Q: What does rev-vdW-DF2 give for the band of the C-H stretch of CH3 bonded to N (the lower in wavenumber of 2 such; one mode per cell) at the reacting site after the step SiMe3(NMe2) → SiMe3* + NMe2* on Mo(110)-(2×1)-O with O in threefold hollows at half-monolayer coverage (1.1 nm² cell) (remark: such values missed their lab check in r2SCAN+rVV10; the product may have lower forms)?
A: The harmonic wavenumber is 2736 cm-1.

Q: What does harmonic transition-state theory on r2SCAN+rVV10//rev-vdW-DF2 give for the reaction SiCl2N(CH3)2* → SiClN(CH3)2* + Cl* on Si-terminated HfSi(210) (axes b < c < a) (remark: the same calculation in rev-vdW-DF2 missed its lab check on barriers)?
A: The log10(k_f/s⁻¹) at 200 °C is 12.3, the log10(k_f/s⁻¹) at 300 °C is 12.4, the log10(k_f/s⁻¹) at 400 °C is 12.4 and the common logarithm of the rate constant of the back reaction in s⁻¹ per site, at 300 °C and unit coverages is 8.2.

Task: estimate the ωB97M-V//ωB97X-D3(BJ) result for the gas-phase dissociative electron attachment e⁻ + Zr(OMe)4(NHMe2) → Zr(OMe)4⁻ + HNMe2 (remark: not checked against measurements).
Answer: thermodynamic energy threshold E_thr at 0 K 1.25 eV

Task: estimate the BEEF-vdW on rescaled rev-vdW-DF2 geometries result for S at a subsurface interstitial site of the Al/Co-terminated CoAl(110) surface (1.5 S atoms/nm², most stable site 2.15 to 4.3 Å deep) (remark: the same calculation in rev-vdW-DF2 missed its lab check on pure metals; magnetic, but relaxed without spin; metastable, as a structure with a displaced host atom lies lower).
Answer: absorption energy E_abs (S from gaseous H2S minus H2, negative values exothermic) 4.61 eV and E − E(S on surface) 6.50 eV